First-principles data

Q: What does GGA-PBEsol give for the (010) surface of GaAlAsP (space group Cm) (17.7 Å film)?
A: The VBM depth below vacuum is 5.31 eV.

Q: What does HSE06@PBE give for Te2Se (space group P1)?
A: The calculated band gap Eg is 0.75 eV.

Q: What does PBE0@PBE give for a (110) film of InN (about 11 Å thick)?
A: The calculated band gap Eg is 1.41 eV.

Task: estimate the PBE+D3(BJ) result for neutral Cd on the Au site in cubic Li₂AuCd intermetallic (space group Fm-3m, cubic) (32-atom cell, from the pure elements).
Answer: formation energy E_f 0.97 eV